{"formula": "Hf(OEt)4 adsorbed on Si0.5Ge0.5(100)-(2×1), with one H on each dimer atom", "case": "molecular adsorption, coverage 0.41 nm⁻²", "xc": "r²SCAN+rVV10", "remark": "one random arrangement of the alloy; at best metastable, as a reacted form is lower in r2SCAN+rVV10", "shortest nonbonded distance from adsorbate Hf to surface H [Å]": 2.97, "largest change in Hf-O bond length on adsorption [Å]": 0.034, "largest change in C-O bond length on adsorption [Å]": 0.013}
{"formula": "HfCp(NMe2)3 adsorbed on Si(111), with one H on each top Si atom", "case": "molecular adsorption, coverage 0.87 nm⁻²", "xc": "r²SCAN+rVV10", "shortest nonbonded distance from adsorbate Hf to surface H [Å]": 3.60, "largest change in Hf-C bond length on adsorption [Å]": -0.052, "largest change in Hf-N bond length on adsorption [Å]": 0.021}